Computed values

MgIn₂Se₂S₂ in R3̄m
functional: the study of doping limits (r2SCAN+rVV10, against HSE06's band edges)
depth of the n-type pinning level below the bottom of the conduction band: -0.21 eV
EF − EV at the p-type doping limit: 1.48 eV
min(n-type doping limit below CBM, p-type doping limit above VBM): -0.21 eV

Ba₄ZrO₆ in R3̄c
functional: the study of doping limits (r2SCAN, against HSE06's band edges)
depth of the n-type pinning level below the bottom of the conduction band: 0.66 eV
EF − EV at the p-type doping limit: 1.00 eV